First-principles data

At the RPBE//r2SCAN+rVV10 level, the reaction O-H* + SiMe3(NC4H8) → O-SiMe3* + pyrrolidine (first ligand exchange) on hydroxylated monoclinic HfO2(-111), with 2.3 terminal OH and 2.3 bridging OH per nm² (1.31 nm² cell) (remark: not checked against measurements) shows an E<sub>ads</sub> before reaction (negative = bound) of 0.83 eV, an E(separated products) − E(separated reactants) of -0.41 eV, a reaction energy excluding product desorption (separated reactants to adsorbed products) of 0.23 eV and a product desorption energy of -0.64 eV.

At the DFT-r2SCAN level, wurtzite-structure ZnO containing 4.17 at.% lithium and 4.17 at.% boron relative to total cations (unstressed, disorder represented by a single Zn<sub>44</sub>Li<sub>2</sub>B<sub>2</sub>O<sub>48</sub> quasirandom cell) (remark: not checked against measurements) shows a static relative permittivity ε<sub>r</sub> normal to c at constant strain of 9.13 and a static k value along c at fixed strain of 9.72.